[DFT (r2SCAN)] Ti4Mn3Pt (111) surface [#47]: WF = 3.7 eV
[DFT (r2SCAN)] Y3C2 (001) surface [#12]: WF = 3.8 eV
[DFT (r2SCAN)] ZrAsTe (010) surface [#71]: WF = 5.1 eV
[DFT (r2SCAN)] TiSnSb (111) surface [#70]: WF = 4.5 eV
[DFT (r2SCAN)] γ-pentaniobium trisilicide (10-11) surface: WF = 3.9 eV
[DFT (r2SCAN)] Cu3MgFe2O8 (11-20) surface [#166]: WF = 5.4 eV
[DFT (r2SCAN)] Hf5ZnSb3 (11-20) surface [#193]: WF = 3.8 eV
[DFT (r2SCAN)] PdIn2 (211) surface [#225]: WF = 4.0 eV
[DFT (r2SCAN)] rock-salt TaC [Fm-3m], (100) surface: WF = 3.6 eV; vs expt.: TaC (Fm-3m): work function = 3.8 eV
[DFT (r2SCAN)] PtAg2 (0001) surface [#164]: WF = 4.7 eV
[DFT (r2SCAN)] Ca3Rh4Ge13 (211) surface [#223]: WF = 4.0 eV
[DFT (r2SCAN)] Fe2MnAl (100) surface [#139]: WF = 4.2 eV